First-principles data

- sulfur interstitial in the subsurface region of ZrSi2(021) (Si-terminated), c < a < b, 1.6 S nm⁻², lowest-energy site between 2.58 and 5.16 Å below the surface: RPBE on rescaled rev-vdW-DF2 geometries (remark: the same calculation in rev-vdW-DF2 missed its lab check on pure metals; metastable, as a structure with a displaced host atom lies over 1 eV lower) reaction energy for H2S(g) → S(absorbed) + H2(g) (negative if exothermic) 4.58 eV, energy relative to adsorbed S 6.23 eV
- subsurface interstitial O under the Al-terminated NiAl(100) surface, 1.5 O atoms/nm², most stable site 2.15 to 4.3 Å deep: RPBE on rescaled rev-vdW-DF2 geometries (remark: the same calculation in rev-vdW-DF2 missed its lab check on pure metals; the clean slab may be magnetic) reaction energy for H2O(g) → O(absorbed) + H2(g) (negative if exothermic) 1.66 eV
- interstitial S atom beneath the Ru(10-10) surface, energetically most favourable site 2.15–4.3 Å into the slab, at 1.4 S atoms per square nanometre: rev-vdW-DF2 (remark: this method missed its lab check on pure metals; metastable, as a structure with a displaced host atom lies lower) reaction energy for H2S(g) → S(absorbed) + H2(g) (negative if exothermic) 3.70 eV, energy relative to adsorbed S 6.52 eV
- B occupying an interstitial site under the Ni-terminated (100) surface of delta-Ni2Si, lattice setting b < a < c, 1.9 × 10¹⁴ B atoms/cm², most stable site at depth 2.15–4.3 Å: BEEF-vdW on rescaled rev-vdW-DF2 geometries (remark: the same calculation in rev-vdW-DF2 missed its lab check on pure metals; the clean slab may be magnetic; a host atom moved far off its site; metastable, as a structure with a displaced host atom lies lower) energy change on absorbing one boron atom from BH3 gas, leaving 3/2 H2 in the gas phase (negative if energy is released) 0.83 eV
- interstitially dissolved fluorine just under the stepped (211) face of rhodium, energetically most favourable site 2.15–4.3 Å into the slab, at 1.4 F atoms per square nanometre: BEEF-vdW on rescaled rev-vdW-DF2 geometries (remark: the same calculation in rev-vdW-DF2 missed its lab check on pure metals; metastable, as a structure with a displaced host atom lies lower) energy of absorption per F atom from HF gas, releasing ½ H2 gas (negative for exothermic uptake) 4.82 eV, energy relative to adsorbed F 5.28 eV